the aqueous cleavage of the Si-F bond of Si(OH)3-F by acid hydrolysis with H3O⁺, 6 further explicit waters, etchant at 1 mol/L, associative path | PBE0-D3(BJ)/SMD//B3LYP-D4 (remark: this method missed its lab check; in ωB97M-V/SMD it lies below a neighboring minimum, so is no barrier from that side; probably too high, as the hydronium must stay beside the bond) | Gibbs free energy of the second transition state (H transfer) relative to the separated reactants at 25 °C: 46.6 kJ/mol
the aqueous cleavage of the Ge-O bond of GeH(SiH3)2-OH (a cluster model of SiGe) by F⁻, 3 further explicit waters, etchant at 1 mol/L, associative path | ωB97M-V/C-PCM//B3LYP-D4 (remark: this method missed its lab check; in ωB97M-V/SMD it lies below a neighboring minimum, so is no barrier from that side) | ΔG(separated reactants → TS2) for Ge–O bond cleavage with 2 transfers of H at 25 °C: 77.7 kJ/mol
aqueous Y-O scission with H₂O₂ as the etching species (no O-O cleavage, YF₂(H₂O)-OY(OH)₂(H₂O) cluster for Y₂O₃), 3 added explicit waters, c(etchant) = 1 mol/L, via initial addition of the new group to the metal | ωB97M-V/C-PCM//B3LYP-D4 (remark: this method missed its lab check; in ωB97M-V/SMD it lies below a neighboring minimum, so is no barrier from that side; includes the metal's uptake of water; the metal may hold too few waters; forms with a further bridge, which can be much lower, were left out) | Gibbs free energy of the second transition state (H transfer) relative to the separated reactants at 25 °C: -134.4 kJ/mol | ΔG(TS3, H transfer) vs. separated reactants at 25 °C: -150.5 kJ/mol
the aqueous cleavage of the Si-As bond of SiH2(OH)-AsH2 (a cluster model of arsenic-doped silicon) by OH⁻ with N(CH3)4⁺, 3 further explicit waters, etchant at 1 mol/L, its parts already together, associative path | PBE0-D3(BJ)/SMD//B3LYP-D4 (remark: this method missed its lab check; in ωB97M-V/SMD it lies below a neighboring minimum, so is no barrier from that side) | Gibbs free energy of TS2 (Si–As bond cleavage) relative to the separated reactants at 25 °C: -7.9 kJ/mol
acid hydrolysis of the Ge-Ge bond of GeH(GeH₃)₂-GeH₃ with H₃O⁺ in aqueous solution (germanium cluster model), microsolvated by 3 additional H2O, c(etchant) = 1 mol/L, dissociative path | r2SCAN-D4/SMD//B3LYP-D4 (remark: this method missed its lab check; no saddle was found, so a constrained structure stands in for it) | free energy of the second transition state (formation of the Ge–O bond) relative to the isolated reactants at 25 °C: 148.0 kJ/mol
HfO₂ etching in water (cluster Hf(OH)₃-OHf(OH)₃, Hf-O bond broken by 2 HF), 3 additional explicit water molecules, 1 M preassociated etchant, incoming ligand binds to the metal first | r2SCAN-D4/SMD//B3LYP-D4 (remark: this method missed its lab check; includes the metal's uptake of water; the metal may hold too few waters; forms with a further bridge, which can be much lower, were left out) | free energy of the second transition state (formation of the Hf–F bond) relative to the isolated reactants at 25 °C: -121.6 kJ/mol
aqueous cleavage of the Si-Si bond of SiH(OH)-SiH2 in the ring SiH(OH)(SiH2)5 (a cluster model of amorphous silicon) by F⁻, 3 extra explicit H2O, [etchant] = 1 M, associative pathway | LC-ωPBE-D3(BJ)/SMD//B3LYP-D4 (remark: this method missed its lab check; no saddle was found, so a constrained structure stands in for it) | Gibbs free energy of TS2 (Si–Si bond cleavage) relative to the separated reactants at 25 °C: 73.1 kJ/mol
the aqueous oxidation of the In-P bond of In(OH)2(H2O)-PH2 (a cluster model of InP) by Br2, 3 further explicit waters, etchant at 1 mol/L, multistep oxidation | ωB97M-V/SMD//B3LYP-D4 (remark: this method missed its lab check; no saddle was found, so a constrained structure stands in for it; in ωB97M-V/SMD it lies below a neighboring minimum, so is no barrier from that side; includes the metal's uptake of water; the metal may hold too few waters) | free energy of the second transition state (formation of the P–Br bond) relative to the isolated reactants at 25 °C: -167.9 kJ/mol
HF-induced Ge-Ge bond breaking in Ge(GeH₃)(OH)₂-GeH₃ (a germanium cluster model) in water, direct mechanism with no adduct intermediate, 2 additional explicit waters, etchant concentration 1 mol/L | ωB97M-V/C-PCM//B3LYP-D4 (remark: this method missed its lab check; in ωB97M-V/SMD it lies below a neighboring minimum, so is no barrier from that side) | Gibbs free energy of the second transition state (H transfer) relative to the separated reactants at 25 °C: 132.6 kJ/mol
the aqueous cleavage of the Sn-O bond of Sn(CH3)(OH)2-OSn(OH)2CH3 (a cluster model of a tin-oxo resist) by H3PO4, 3 further explicit waters, etchant at 1 mol/L, a path on which the metal first binds the new group | r2SCAN-D4/SMD//B3LYP-D4 (remark: this method missed its lab check; no saddle was found, so a constrained structure stands in for it; includes the metal's uptake of water; the metal may hold too few waters; forms with a further bridge, which can be much lower, were left out) | Gibbs free energy of TS2 (Sn–O bond cleavage) relative to the separated reactants at 25 °C: -32.4 kJ/mol
wet-etch step in which aqueous NH₂O⁻ cleaves the Ge-H bond of the Ge cluster model GeH₂(GeH₃)-H, 3 extra explicit H2O, [etchant] = 1 M, associative pathway | r2SCAN-D4/SMD//B3LYP-D4 (remark: this method missed its lab check; no saddle was found, so a constrained structure stands in for it) | Gibbs free energy of TS2 (Ge–H bond cleavage) relative to the separated reactants at 25 °C: 121.1 kJ/mol
aqueous cleavage of the Si-O bond of Si(CH=CH2)(CH3)2-OSiH3 (a cluster model of a silylated oxide or low-k film) by HF, 3 extra explicit H2O, [etchant] = 1 M, associative pathway | ωB97M-V/C-PCM//B3LYP-D4 (remark: this method missed its lab check; in ωB97M-V/SMD it lies below a neighboring minimum, so is no barrier from that side) | ΔG(separated reactants → TS2) for Si–O bond cleavage with 2 transfers of H at 25 °C: 105.5 kJ/mol
OH⁻/N(CH₃)₄⁺ etching of the Si-H bond of the SiH(GeH₃)₂-H cluster (model for SiGe) in water, associative route in 1 M pre-associated etchant with 3 extra explicit solvent waters | PBE0-D3(BJ)/SMD//B3LYP-D4 (remark: this method missed its lab check; no saddle was found, so a constrained structure stands in for it) | Gibbs free energy of TS2 (Si–H bond cleavage) relative to the separated reactants at 25 °C: 67.1 kJ/mol
cleavage of the Si–Si bond in the Si cluster model SiH(SiH₃)₂-SiH₃ by aqueous OH⁻, 3 extra explicit H2O, [etchant] = 1 M, associative pathway | ωB97M-V/SMD//B3LYP-D4 (remark: this method missed its lab check) | Gibbs free energy of TS2 (Si–Si bond cleavage) relative to the separated reactants at 25 °C: 56.9 kJ/mol
aqueous Ga-N scission with the HF/H₃O⁺ pair as the etchant (Ga(OH)₂(H₂O)-NHGa(OH)₂(H₂O) cluster for GaN), 3 additional explicit water molecules, 1 M preassociated etchant, incoming ligand binds to the metal first | ωB97M-V/SMD//B3LYP-D4 (remark: this method missed its lab check; no saddle was found, so a constrained structure stands in for it; includes the metal's uptake of water; the metal may hold too few waters; forms with a further bridge, which can be much lower, were left out) | Gibbs free energy of TS2 (Ga–N bond cleavage) relative to the separated reactants at 25 °C: -6.9 kJ/mol
aqueous cleavage of the Si-Si bond of SiF-Si at a corner of a ten-atom cage cut from silicon and capped with H, as on a (111) face (a cluster model of silicon) by water (helped by NH3), 3 extra explicit H2O, [etchant] = 1 M, associative pathway | LC-ωPBE-D3(BJ)/SMD//B3LYP-D4 (remark: this method missed its lab check; no saddle was found, so a constrained structure stands in for it) | Gibbs free energy of TS2 (Si–Si bond cleavage) relative to the separated reactants at 25 °C: 59.3 kJ/mol
reaction Si(OH)F₂-OSi(OH)₃ + HF + H₃PO₄ (aq, Si-O cleavage, SiO₂ cluster model), associative route in 1 M pre-associated etchant with 3 extra explicit solvent waters | PBE0-D3(BJ)/SMD//B3LYP-D4 (remark: this method missed its lab check; in ωB97M-V/SMD it lies below a neighboring minimum, so is no barrier from that side) | Gibbs free energy of the second transition state (H transfer) relative to the separated reactants at 25 °C: 31.5 kJ/mol
the aqueous cleavage of the Si-N bond of Si(OSiH3)3-NHSiH3 (a cluster model of silicon oxynitride) by HO2⁻ (keeping its O-O bond), 3 further explicit waters, etchant at 1 mol/L, associative path | PBE0-D3(BJ)/SMD//B3LYP-D4 (remark: this method missed its lab check; in ωB97M-V/SMD it lies below a neighboring minimum, so is no barrier from that side) | Gibbs free energy of the second transition state (H transfer) relative to the separated reactants at 25 °C: 26.4 kJ/mol | ΔG(separated reactants → Si-N cleavage TS3) at 25 °C: 37.9 kJ/mol
SiO₂ etching in water (cluster Si(OSiH₃)₂(OH)-OH, Si-O bond broken by 2 HF), associative route in 1 M pre-associated etchant with 3 extra explicit solvent waters | LC-ωPBE-D3(BJ)/SMD//B3LYP-D4 (remark: this method missed its lab check; in ωB97M-V/SMD it lies below a neighboring minimum, so is no barrier from that side) | Gibbs free energy of the second transition state (H transfer) relative to the separated reactants at 25 °C: 50.1 kJ/mol
the aqueous cleavage of the Ta-O bond of TaO(OH)2-OTaO(OH)2 (a cluster model of Ta2O5) by H3PO4, 6 further explicit waters, etchant at 1 mol/L, a path on which the metal first binds the new group | ωB97M-V/C-PCM//B3LYP-D4 (remark: this method missed its lab check; in ωB97M-V/SMD it lies below a neighboring minimum, so is no barrier from that side; includes the metal's uptake of water; the metal may hold too few waters; forms with a further bridge, which can be much lower, were left out) | Gibbs free energy of the second transition state (H transfer) relative to the separated reactants at 25 °C: -149.2 kJ/mol | ΔG(TS3, H transfer) vs. separated reactants at 25 °C: -121.6 kJ/mol
cleavage of the Si–Si bond in the Si cluster model SiH₂(SiH₃)-SiH₃ by aqueous HF₂⁻, 2 extra explicit H2O, [etchant] = 1 M, associative pathway | DLPNO-CCSD(T)/CBS//B3LYP-D4 plus ωB97M-V/SMD solvation (remark: this method missed its lab check; in ωB97M-V/SMD it lies below a neighboring minimum, so is no barrier from that side) | Gibbs free energy of TS2 (Si–Si bond cleavage) relative to the separated reactants at 25 °C: 100.2 kJ/mol
reaction Si(CH₃)(NH₂)₂-NHSiH₃ + HF + H₃PO₄ (aq, Si-N cleavage, SiCN cluster model), associative route in 1 M pre-associated etchant with 3 extra explicit solvent waters | PBE0-D3(BJ)/SMD//B3LYP-D4 (remark: this method missed its lab check; in ωB97M-V/SMD it lies below a neighboring minimum, so is no barrier from that side) | Gibbs free energy of the second transition state (H transfer) relative to the separated reactants at 25 °C: -49.3 kJ/mol
the aqueous cleavage of the Ge-Ge bond of Ge(GeH3)2(OH)-GeH3 (a cluster model of germanium) by NH2O⁻, 3 further explicit waters, etchant at 1 mol/L, associative path | ωB97M-V/SMD//B3LYP-D4 (remark: this method missed its lab check; no saddle was found, so a constrained structure stands in for it) | Gibbs free energy of TS2 (Ge–Ge bond cleavage) relative to the separated reactants at 25 °C: 55.4 kJ/mol
cleavage of the Si–O bond by H₃PO₄ in water for the SiF₃-OSiH₃ cluster model of SiO₂, no further explicit solvent waters, etchant at 1 M, associative pathway | ωB97M-V/C-PCM//B3LYP-D4 (remark: this method missed its lab check; in ωB97M-V/SMD it lies below a neighboring minimum, so is no barrier from that side) | Gibbs free energy of the second transition state (H transfer) relative to the separated reactants at 25 °C: 45.7 kJ/mol